Computed values

Within HSE06 ΔSCF on r²SCAN geometries, an O atom (neighbours Ga at 2.00 Å (which has 6 O), In at 2.17 Å (4 O), In at 2.21 Å (5 O), Ga at 2.23 Å (4 O); 2.57 Å from the defect) at an O vacancy holding one H (charge +1; as H on metal; the missing O was bonded to 2 In and 1 Ga; nearest metals Ga at 1.9 Å, In at 2.1 Å, In at 2.7 Å, In at 3.5 Å and In at 3.6 Å) in InGaZnO₄ in the amorphous phase (remark: not checked against measurements; a learned potential made the glass; without the cell's charged background, about 0.2 eV higher per unit of positive charge) is found to have a XPS chemical shift ΔE_b of the O 1s level relative to its mean in the defect-free film of -0.51 eV.